## hexagonal gallium nitride, vacancy–scandium defect pair (V_Ga–Sc_Ga), charge 0, spin 3/2, about Cs symmetry, nucleus: Ga with 4 N at 1.93 to 1.95 Å, 3.89 Å from the atom with the most spin
HSE06 hybrid DFT results
remark: the isotropic part lacks core polarization
isotropic ⁶⁹Ga hyperfine coupling a: -31.6 MHz
axial ⁶⁹Ga hyperfine coupling b (A∥ = a + 2b): 1.14 MHz

## IGZO (space group P2/m), fluorine–tungsten defect pair (F_i–W_In), Ga and Zn ordered in rows, charge +1, spin 1/2, on the In site with 6 O at a mean 2.19 Å, about Cs symmetry, nucleus: Ga with 5 O at 1.86 to 2.09 Å, 3.64 Å from the atom with the most spin
HSE06 hybrid DFT results
remark: sensitive to the k-mesh; the isotropic part lacks core polarization
isotropic ⁶⁹Ga hyperfine coupling a: 11.1 MHz
axial ⁶⁹Ga hyperfine coupling b (A∥ = a + 2b): 0.55 MHz

## zinc-blende gallium phosphide (space group F-43m), vacancy–magnesium defect pair (V_P–Mg_Ga), charge +1, spin 1/2, about C3v symmetry, nucleus: Ga with 4 P at 2.36 to 2.39 Å, 3.67 Å from the atom with the most spin, mean of 3 alike
r2SCAN on HSE06 geometries results
remark: this charge is never the stable one; the isotropic part lacks core polarization; in a test radical the isotropic part was over 25% off the all-electron value
isotropic ⁶⁹Ga hyperfine coupling a: 11.8 MHz
axial ⁶⁹Ga hyperfine coupling b (A∥ = a + 2b): 1.75 MHz

## β-gallium oxide, lithium–chlorine defect pair (Li_Ga–Cl_O), charge 0, spin 1/2, on the Ga site with 4 O at a mean 1.84 Å and the O site with 3 Ga at a mean 1.91 Å, about C1 symmetry, nucleus: Ga with 4 O at 1.83 to 1.86 Å, 3.28 Å from the atom with the most spin
r2SCAN on HSE06 geometries results
remark: the isotropic part lacks core polarization; in a test radical the isotropic part was over 25% off the all-electron value
isotropic ⁶⁹Ga hyperfine coupling a: -25.5 MHz
axial ⁶⁹Ga hyperfine coupling b (A∥ = a + 2b): 0.63 MHz

## zinc-blende gallium arsenide, beryllium–arsenic defect pair (Be_Ga–As_Ga), charge 0, spin 1/2, about Cs symmetry, nucleus: Ga with 4 As at 2.45 to 2.46 Å, 6.13 Å from the atom with the most spin
r2SCAN on HSE06 geometries results
remark: the isotropic part lacks core polarization; in a test radical the isotropic part was over 25% off the all-electron value
isotropic ⁶⁹Ga hyperfine coupling a: 45.1 MHz
axial ⁶⁹Ga hyperfine coupling b (A∥ = a + 2b): 1.62 MHz

## corundum (alumina), oxygen–gallium defect pair (O_i–Ga_Al), charge +1, spin 1/2, about C1 symmetry, nucleus: Ga with 5 O at 1.82 to 2.07 Å, part of the defect, 2.5 Å from the atom with the most spin
PBEsol on HSE06 geometries results
remark: the isotropic part lacks core polarization
isotropic ⁶⁹Ga hyperfine coupling a: -9.36 MHz
axial ⁶⁹Ga hyperfine coupling b (A∥ = a + 2b): -0.63 MHz

## alpha-quartz silica (space group P3221), potassium–gallium defect pair (K_i–Ga_Si), charge +1, spin 1/2, about C1 symmetry, nucleus: Ga with 4 O at 1.75 to 1.93 Å, part of the defect, 1.93 Å from the atom with the most spin
r2SCAN on HSE06 geometries results
remark: HSE06, which gave the structure, may spread the hole too far; the isotropic part lacks core polarization; in a test radical the isotropic part was over 25% off the all-electron value
isotropic ⁶⁹Ga hyperfine coupling a: -73.3 MHz
axial ⁶⁹Ga hyperfine coupling b (A∥ = a + 2b): -1.38 MHz

## wurtzite ZnO (space group P63mc), Cu on Zn's site next to Ga on Zn's site, charge +1, spin 1/2, about C1 symmetry, nucleus: Ga with 4 O at 1.84 to 1.87 Å, part of the defect, 3.37 Å from the atom with the most spin
DD-PBE0 on HSE06 geometries results
remark: rough, as it's sensitive to the k-mesh; the isotropic part lacks core polarization
isotropic ⁶⁹Ga hyperfine coupling a: -1.00 MHz
axial ⁶⁹Ga hyperfine coupling b (A∥ = a + 2b): 0.43 MHz